Calculated properties

With rev-vdW-DF2, we obtain for SiHF3 adsorbed on Ni/Si-terminated NiSi(010) (axes b < a < c) (remark: some starts fell apart, so it may be short-lived) a shortest Si–Ni bond length between adsorbate and surface of 2.24 Å, a shortest H–Ni bond length between adsorbate and surface of 1.54 Å, a longest intra-adsorbate F-Si bond length of 1.62 Å and a Si-H bond length of the adsorbed species of 1.79 Å.